Calculated properties

| compound | space group | system | theory | result | lab value |
|---|---|---|---|---|---|
| BiSb3Te6 | Cm | Si substituting for Sb (site 3 of 3), 1 in 9 | PBE+D3(BJ) | lattice constant a 7.376 Å; cell parameter along the b axis 4.255 Å; lattice constant c 20.17 Å; mean dopant–neighbour distance over the 6 closest atoms 2.894 Å; relative variation of the volume per atom -2.052 % | - |
| trigonal ordered In0.5Ga0.5Sb | P3m1, trigonal | (11-20) surface, 8.9 Å thick film | DFT-HSE06 | calculated minimum vertical band gap 1.741 eV | bulk In0.5Ga0.5Sb (alloy, F-43m): band gap = 0.34 eV |
| CdGeFe4O8 | F-43m | - | DFT-PBE | largest local magnetic moment (spin contribution) 3.611 Bohr magnetons | - |
| WMoGeSi3 | Amm2 | - | DFT-r2SCAN | volume 13.8 Å³/atom | - |
| In3PAs2 | C2221 | (110) surface, 11.4 Å film | SevenNet-0 (machine-learned potential) | surface energy per unit area 0.59 J m-2 | - |
| trigonal Ge3Si2C | P3m1, trigonal | Al(Ge) defect (next to 3 Ge and 1 Si), site fraction 1/12 | DFT-PBEsol | density of states N(E) averaged over approximately EF ± 0.4 eV 0.131 states/eV per atom | - |
| trigonal ordered Mg0.5Zn0.5Se | P3m1, trigonal | (11-20) surface, 4.1 Å thick film | DFT-PBEsol | calculated energy band gap 2.91 eV | - |
| AuCuSnBi | P3m1 | (11-20) surface, 6.7 Å film | DFT-PBE | work function 4.39 eV | - |
| rhombohedral ordered In0.4Al0.6P0.4As0.6 | R3m, rhombohedral | neutral P(As) defect (site 2 of 3), 30-atom supercell | DFT-PBEsol | average outward breathing displacement of the defect's nearest neighbours -0.062 Å; largest host-atom relaxation distance 0.063 Å | - |
| simple cubic Ge | - | - | DFT-PBEsol | density of states N(E) averaged over approximately EF ± 0.4 eV 0.460 states/eV per atom | - |
| trigonal ordered Hf0.5Ti0.5N | P-3m1, trigonal | - | DFT-PBE | formation energy -1.43 eV/atom | - |
| orthorhombic SiCO4 | C222_1, orthorhombic | - | DFT-PBE | lattice constant a 6.342 Å; cell parameter along the b axis 6.346 Å; lattice constant c 6.313 Å | - |